Simulation summary

formula & space group & case & theory & WF [eV] \\
\hline
Ti4CrC5 & R-3m & (10-110) surface, ending in Ti4CrC5 over Ti4CrC5 & r²SCAN & 4.36 \\
Mn2Au(001) surface & #139 & outermost layer Mn, subsurface Au & r²SCAN & 3.15 \\
NiPd4Al(001) surface & #65 & outermost layer Pd2Al, subsurface NiPd2 & r²SCAN & 4.71 \\
ThP2 & Pnma & (101) surface, ending in ThP over P & r²SCAN & 3.86 \\